Simulation summary

amorphous Ga-Zn-O with Ga:Zn = 1:2, Zn atom (neighbours O at 1.95, 1.95, 1.97 and 2.02 Å; nearest metal Zn at 2.77 Å; 4.14 Å from the defect) at an O vacancy (charge +1; the missing O was bonded to 1 Ga and 2 Zn; nearest metals Ga at 1.7 Å, Zn at 1.9 Å, Zn at 2.3 Å, Ga at 3.0 Å and Ga at 3.5 Å); r²SCAN (remark: not checked against measurements; a learned potential made the glass; the isotropic part lacks core polarization; this form is never the stable one in HSE06); isotropic ⁶⁷Zn hyperfine coupling: 3.9 MHz; principal ⁶⁷Zn hyperfine value (smallest in size): 3.3 MHz; principal ⁶⁷Zn hyperfine value (middle in size): 4.0 MHz; principal ⁶⁷Zn hyperfine value (largest in size): 4.4 MHz
a-InGaZnO (In:Ga:Zn = 1:3:2), Zn atom (neighbours O at 1.89, 1.89 and 1.93 Å; H at 1.86 Å; nearest metal Zn at 2.86 Å; 1.86 Å from the defect) at interstitial H (charge 0; as H on metal; nearest metals Zn at 1.7 Å, Zn at 1.9 Å, Zn at 2.7 Å, In at 2.8 Å and Zn at 2.8 Å); LAK on r²SCAN geometries (remark: a learned potential made the glass; the isotropic part lacks core polarization; this form is never the stable one in HSE06); isotropic ⁶⁷Zn hyperfine coupling: -36.6 MHz; principal ⁶⁷Zn hyperfine value (smallest in size): -26.4 MHz; principal ⁶⁷Zn hyperfine value (middle in size): -36.1 MHz; principal ⁶⁷Zn hyperfine value (largest in size): -47.4 MHz
a-InGaZnO (In:Ga:Zn = 1:3:6), Zn atom (neighbours O at 1.88, 1.97 and 1.99 Å; nearest metal Zn at 2.84 Å; 2.11 Å from the defect) at an O vacancy (charge +1; the missing O was bonded to 4 Zn; nearest metals Zn at 1.8 Å, Zn at 2.1 Å, Zn at 2.7 Å, Zn at 2.8 Å and Ga at 3.5 Å); HSE06 on r²SCAN geometries (remark: not checked against measurements; a learned potential made the glass; the isotropic part lacks core polarization; this form is never the stable one in HSE06); isotropic ⁶⁷Zn hyperfine coupling: 223 MHz; principal ⁶⁷Zn hyperfine value (smallest in size): 212 MHz; principal ⁶⁷Zn hyperfine value (middle in size): 214 MHz; principal ⁶⁷Zn hyperfine value (largest in size): 242 MHz
amorphous Ga-Zn-O with Ga:Zn = 1:1, Zn atom (neighbours O at 1.87, 1.89 and 2.02 Å; H at 1.90 Å; nearest metal Zn at 2.74 Å; 1.9 Å from the defect) at interstitial H (charge 0; as H on metal; nearest metals Zn at 1.8 Å, Zn at 1.9 Å, Zn at 2.2 Å, Zn at 2.6 Å and Zn at 2.8 Å); HSE06 on r²SCAN geometries (remark: a learned potential made the glass; the structure isn't a minimum in HSE06; the isotropic part lacks core polarization; this form is never the stable one in HSE06); isotropic ⁶⁷Zn hyperfine coupling: -48.1 MHz; principal ⁶⁷Zn hyperfine value (smallest in size): -37.3 MHz; principal ⁶⁷Zn hyperfine value (middle in size): -48.1 MHz; principal ⁶⁷Zn hyperfine value (largest in size): -58.8 MHz
amorphous InGaZnO₄, Zn atom (neighbours O at 1.95, 1.97, 2.11 and 2.14 Å; nearest metal Zn at 2.74 Å; 2.6 Å from the defect) at an O vacancy (charge +1; the missing O was bonded to 1 Ga and 2 Zn; nearest metals Zn at 1.8 Å, Zn at 2.6 Å, Ga at 3.5 Å, Zn at 3.6 Å and Zn at 3.6 Å); LAK on r²SCAN geometries (remark: not checked against measurements; a learned potential made the glass; it may ionize in a larger cell; the isotropic part lacks core polarization; this form is never the stable one in HSE06); isotropic ⁶⁷Zn hyperfine coupling: 69.0 MHz; principal ⁶⁷Zn hyperfine value (smallest in size): 60.0 MHz; principal ⁶⁷Zn hyperfine value (middle in size): 66.0 MHz; principal ⁶⁷Zn hyperfine value (largest in size): 81.0 MHz
a-InGaZnO (In:Ga:Zn = 1:4:1), Zn atom (neighbours O at 1.91, 1.95, 1.95 and 1.99 Å; nearest metal Zn at 2.86 Å; 6.14 Å from the defect) at an O vacancy holding one H (charge 0; as H on metal; the missing O was bonded to 2 Ga; nearest metals Ga at 1.8 Å, Ga at 2.5 Å, Zn at 2.7 Å, Ga at 2.8 Å and Zn at 3.0 Å); r²SCAN (remark: not checked against measurements; a learned potential made the glass; the isotropic part lacks core polarization; this form is never the stable one in HSE06); isotropic ⁶⁷Zn hyperfine coupling: 10.9 MHz; principal ⁶⁷Zn hyperfine value (smallest in size): 10.2 MHz; principal ⁶⁷Zn hyperfine value (middle in size): 10.4 MHz; principal ⁶⁷Zn hyperfine value (largest in size): 12.2 MHz
a-InGaZnO (In:Ga:Zn = 1:1:2), Zn atom (neighbours O at 1.94, 1.97, 2.00, 2.23 and 2.45 Å; nearest metal Zn at 2.82 Å; 5.32 Å from the defect) at an O vacancy holding one H (charge 0; as H on metal; the missing O was bonded to 1 In, 1 Ga and 2 Zn; nearest metals Ga at 1.8 Å, Zn at 2.3 Å, In at 2.5 Å, Zn at 2.5 Å and Ga at 3.4 Å); r²SCAN (remark: not checked against measurements; a learned potential made the glass; the isotropic part lacks core polarization; this form is never the stable one in HSE06); isotropic ⁶⁷Zn hyperfine coupling: 7.8 MHz; principal ⁶⁷Zn hyperfine value (smallest in size): 6.7 MHz; principal ⁶⁷Zn hyperfine value (middle in size): 7.3 MHz; principal ⁶⁷Zn hyperfine value (largest in size): 9.4 MHz
amorphous In-Zn-O with In:Zn = 1:2, Zn atom (neighbours O at 1.95, 1.96, 1.98 and 2.04 Å; nearest metal Zn at 2.74 Å; 3.92 Å from the defect) at an O vacancy holding one H (charge 0; as H on metal; the missing O was bonded to 4 Zn; nearest metals Zn at 1.7 Å, Zn at 1.8 Å, Zn at 2.3 Å, Zn at 3.2 Å and Zn at 3.4 Å); LAK on r²SCAN geometries (remark: not checked against measurements; a learned potential made the glass; the isotropic part lacks core polarization; this form is never the stable one in HSE06); isotropic ⁶⁷Zn hyperfine coupling: -9.7 MHz; principal ⁶⁷Zn hyperfine value (smallest in size): -5.3 MHz; principal ⁶⁷Zn hyperfine value (middle in size): -11.6 MHz; principal ⁶⁷Zn hyperfine value (largest in size): -12.2 MHz